CdMg3O4 [R-3m] was studied in r²SCAN, where its polycrystalline shear modulus in the Voigt-Reuss-Hill approximation equals 98.62 GPa, its Hill Young's modulus EH equals 245.3 GPa, its c11 equals 296.4 GPa, its c12 equals 89.67 GPa and its c13 equals 82.72 GPa.
Within SevenNet-0 (machine-learned potential), BaPb5Sr2Ta4O18 [P-6, no. 174] is found to have a polycrystalline shear modulus in the Voigt-Reuss-Hill approximation of 25.08 GPa, a Hill Young's modulus EH of 68.22 GPa, a maximum zone-centre vibrational frequency of the computational cell of 750.4 cm^-1, an energy of mixing ΔE_mix (reference states: Ba3SrTa2O9 and Pb3SrTa2O9, both in space group P63/m) of -6.877 meV per atom, a Poisson's ratio (Voigt–Reuss–Hill average) of 0.360 and a polycrystalline P-wave velocity of 3.824 km s⁻¹.
Within PET-OMat-S (machine-learned potential), aluminum orthoarsenate [F-43m, no. 216] is found to have a polycrystalline shear modulus in the Voigt-Reuss-Hill approximation of 31.37 GPa, a Hill Young's modulus EH of 85.57 GPa, a c11 of 126.6 GPa, a c12 of 94.01 GPa, a c44 of 48.53 GPa and a Poisson's ratio (Voigt–Reuss–Hill average) of 0.364.
Fe2O5 [C2/m, no. 12] was studied in r²SCAN (remark: not the ground state; doubtful), where its polycrystalline shear modulus in the Voigt-Reuss-Hill approximation equals 71.41 GPa, its Hill Young's modulus EH equals 177.6 GPa, its Poisson's ratio (Voigt–Reuss–Hill average) equals 0.243, its polycrystalline P-wave velocity equals 6.890 km s⁻¹, its polycrystalline transverse sound velocity equals 4.013 km s⁻¹ and its Debye temperature from elastic wave velocities equals 610.1 K.
YNbAl4 [F-43m, no. 216] was studied in HSE06, where its polycrystalline shear modulus in the Voigt-Reuss-Hill approximation equals 83.80 GPa, its Hill Young's modulus EH equals 201.6 GPa, its c11 equals 232.4 GPa, its c12 equals 53.42 GPa, its c44 equals 80.20 GPa and its Poisson's ratio (Voigt–Reuss–Hill average) equals 0.203.
Within EAM (force field), TiPtAl2 [P4/mmm, no. 123] (remark: doubtful: it relaxed to a cell whose proportions differ from the given one's by over 8%) is found to have a polycrystalline shear modulus in the Voigt-Reuss-Hill approximation of 35.18 GPa, a Hill Young's modulus EH of 96.51 GPa, a c11 of 183.6 GPa, a c12 of 139.0 GPa, a c13 of 107.1 GPa and a c33 of 120.9 GPa.
TiHfWC3 [Imm2, no. 44] was studied in PET-OMAD-S (machine-learned potential), where its polycrystalline shear modulus in the Voigt-Reuss-Hill approximation equals 159.9 GPa, its Hill Young's modulus EH equals 400.3 GPa, its Poisson's ratio (Voigt–Reuss–Hill average) equals 0.252, its polycrystalline P-wave velocity equals 6.465 km s⁻¹, its polycrystalline transverse sound velocity equals 3.724 km s⁻¹ and its Debye temperature from elastic wave velocities equals 558.5 K.
Pb2CdSnSe4 [R-3m, no. 166] was studied in PBEsol, where its polycrystalline shear modulus in the Voigt-Reuss-Hill approximation equals 24.51 GPa, its Hill Young's modulus EH equals 64.52 GPa, its c11 equals 88.57 GPa, its c12 equals 41.34 GPa, its c13 equals 46.24 GPa and its c33 equals 81.41 GPa.